Computed values

- monoclinic cobalt palladium silicide (CoPdSi2) (space group No. 4), (001) facet, thickness t = 9.2 Å: DFT-r2SCAN electronic DOS g(EF) 0.603 states/eV per atom
- monoclinic silver selenide (AgSe) (space group No. 15), (010) facet, thickness t = 8.2 Å: DFT-PBEsol electronic DOS g(EF) 0.661 states/eV per atom
- D019 Mg0.75Cd0.25 (0001) surface, thickness t = 10.1 Å: DFT-PBEsol (remark: doubtful) electronic DOS g(EF) 0.290 states/eV per atom
- Si2CGe (space group R3m), (11-20) surface, 5.2 Å film: DFT-PBE electronic DOS g(EF) 0.364 states/eV per atom
- orthorhombic Au-Cu-Al compound AuCuAl4 (110) surface (space group No. 67), thickness t = 8.8 Å: DFT-PBEsol (remark: doubtful) electronic DOS g(EF) 0.299 states/eV per atom
- tetragonal tin copper oxide (SnCuO2) (space group No. 99), freestanding sheet, layer count 1: DFT (LDA) electronic DOS g(EF) 0.232 states/eV per atom
- rhombohedral SbGaSe2Te (space group No. 160): r2SCAN+D3(BJ) electronic DOS g(EF) 0.117 states/eV per atom
- hexagonal lutetium sulfide (LuS) (space group No. 194): vdW-DF2 electronic DOS g(EF) 0.629 states/eV per atom, mean carrier speed at the Fermi energy 4.501 10⁵ m/s
- rhombohedral Ge3C (11-20) surface (space group No. 160), thickness t = 5.5 Å: DFT-PBEsol electronic DOS g(EF) 0.513 states/eV per atom
- Mn2GaAl (space group Pmmm): DFT-PBEsol electronic DOS g(EF) 0.520 states/eV per atom, DOS spin polarization near EF -35.79 %, largest local spin magnetic moment μ_spin 2.439 Bohr magnetons
- tetragonal titanium tungsten oxide (TiWO4) (space group No. 113), (001) facet, thickness t = 11.6 Å: DFT-r2SCAN electronic DOS g(EF) 0.466 states/eV per atom
- hexagonal tantalum selenide (TaSe2) (space group No. 194): PBE+D3(BJ) electronic DOS g(EF) 0.919 states/eV per atom
- orthorhombic PtSi (010) surface (space group No. 62), thickness t = 5.4 Å: optB88-vdW (remark: doubtful) electronic DOS g(EF) 0.368 states/eV per atom
- PtPBr (space group P3m1): DFT (LDA) electronic DOS g(EF) 0.105 states/eV per atom
- monoclinic Hg-Pb-Sn compound HgPb2Sn (010) surface (space group No. 8), thickness t = 3.4 Å: DFT-PBE (remark: doubtful) electronic DOS g(EF) 0.393 states/eV per atom
- TaSi2 (space group I4/mmm), (001) surface, 12.3 Å film: DFT-PBE electronic DOS g(EF) 0.333 states/eV per atom
- W (space group Im-3m), (111) surface, 10.1 Å film: RPBE electronic DOS g(EF) 0.654 states/eV per atom
- trigonal Mn-Co compound MnCo2 (space group No. 164): WC electronic DOS g(EF) 1.540 states/eV per atom, mean carrier speed at the Fermi energy 2.933 10⁵ m/s
- orthorhombic ordered Ta0.5Nb0.5Sb (space group No. 44): DFT-PBE electronic DOS g(EF) 0.113 states/eV per atom
- orthorhombic titanium niobium sulfide (TiNbS4) (space group No. 65), (100) facet, thickness t = 12.5 Å: DFT-PBEsol electronic DOS g(EF) 0.548 states/eV per atom
- monoclinic tantalum molybdenum selenide (TaMoSe4) (space group No. 8): MS2 electronic DOS g(EF) 0.509 states/eV per atom
- LaB5C (space group P4mm): DFT (LDA) electronic DOS g(EF) 0.197 states/eV per atom
- orthorhombic Zr-Nb compound ZrNb2 (space group No. 69): DFT-PBE electronic DOS g(EF) 1.597 states/eV per atom, mean carrier speed at the Fermi energy 3.991 10⁵ m/s
- Co, (111) thin film, ~10 Å thick, outermost Co replaced by Fe: vdW-DF electronic DOS g(EF) 1.550 states/eV per atom, DOS spin polarization near EF -68.14 %, largest local spin magnetic moment μ_spin 2.400 Bohr magnetons